Computed values

When tetragonal ordered KTa0.5Nb0.5O3 (space group P4/mmm, no. 123) ([100]–[001] shear strain: +2.4%) is calculated with r2SCAN+rVV10, the calculated band gap Eg is 1.83 eV. Experimentally, unstrained KTa0.5Nb0.5O3 (alloy) has a band gap of 3.6 eV.